Simulation summary

Task: estimate the r²SCAN result for cubic MnFeCo<sub>2</sub> [Fm-3m, cubic].
Answer: imaginary part of the interband dielectric function averaged over 800–2500 nm 37.5, volume-normalized absorption cross-section of a small spherical particle in water, averaged over λ = 700–1350 nm 4.3 μm² per μm³ and volume-normalized absorption cross-section of a small spherical particle in water, averaged over λ = 400–700 nm 11.5 μm² per μm³

Q: What does r²SCAN+rVV10 give for triclinic La<sub>10</sub>C<sub>4</sub>I<sub>15</sub> [P-1, triclinic]?
A: The imaginary part of the interband dielectric function averaged over 800–2500 nm is 4.6, the volume-normalized absorption cross-section of a small spherical particle in water, averaged over λ = 700–1350 nm is 5.7 μm² per μm³ and the volume-normalized absorption cross-section of a small spherical particle in water, averaged over λ = 400–700 nm is 10.9 μm² per μm³.

Task: estimate the r²SCAN result for monoclinic KPd<sub>2</sub>Pb<sub>2</sub> [C2/m, monoclinic].
Answer: imaginary part of the interband dielectric function averaged over 800–2500 nm 23.5, volume-normalized absorption cross-section of a small spherical particle in water, averaged over λ = 700–1350 nm 6.2 μm² per μm³ and volume-normalized absorption cross-section of a small spherical particle in water, averaged over λ = 400–700 nm 23.1 μm² per μm³

Q: What does r²SCAN give for monoclinic ZrTa<sub>3</sub>N<sub>6</sub> [P2<sub>1</sub>/m, monoclinic]?
A: The imaginary part of the interband dielectric function averaged over 800–2500 nm is 9.5, the volume-normalized absorption cross-section of a small spherical particle in water, averaged over λ = 700–1350 nm is 6.0 μm² per μm³ and the volume-normalized absorption cross-section of a small spherical particle in water, averaged over λ = 400–700 nm is 6.3 μm² per μm³.

Q: What does r²SCAN give for rhombohedral TiTa<sub>2</sub>Nb<sub>2</sub> [R-3m, rhombohedral]?
A: The imaginary part of the interband dielectric function averaged over 800–2500 nm is 49.0, the volume-normalized absorption cross-section of a small spherical particle in water, averaged over λ = 700–1350 nm is 3.5 μm² per μm³ and the volume-normalized absorption cross-section of a small spherical particle in water, averaged over λ = 400–700 nm is 16.6 μm² per μm³.

Task: estimate the r²SCAN result for Ba4Ta25O40 [P2/m].
Answer: imaginary part of the interband dielectric function averaged over 800–2500 nm 5.1, volume-normalized absorption cross-section of a small spherical particle in water, averaged over λ = 700–1350 nm 5.9 μm² per μm³ and volume-normalized absorption cross-section of a small spherical particle in water, averaged over λ = 400–700 nm 14.0 μm² per μm³

Q: What does r²SCAN give for rhombohedral Sc<sub>3</sub>GeTe<sub>2</sub> [R-3m, rhombohedral]?
A: The imaginary part of the interband dielectric function averaged over 800–2500 nm is 7.6, the volume-normalized absorption cross-section of a small spherical particle in water, averaged over λ = 700–1350 nm is 5.0 μm² per μm³ and the volume-normalized absorption cross-section of a small spherical particle in water, averaged over λ = 400–700 nm is 15.4 μm² per μm³.

Q: What does r²SCAN give for tetragonal MnPt<sub>2</sub> [I4<sub>1</sub>/amd, tetragonal]?
A: The imaginary part of the interband dielectric function averaged over 800–2500 nm is 57.2, the volume-normalized absorption cross-section of a small spherical particle in water, averaged over λ = 700–1350 nm is 3.5 μm² per μm³ and the volume-normalized absorption cross-section of a small spherical particle in water, averaged over λ = 400–700 nm is 11.2 μm² per μm³.